Calculated properties

ordered TiFeCoAl0.5Ga0.5 (P-4m2, no. 115) by DFT-r2SCAN → mean atomic volume 11.9 Å³/atom
Li2SnGeS4 (Cm), -0.5% biaxial strain in the (100) plane by LAK → mean atomic volume 22.4 Å³/atom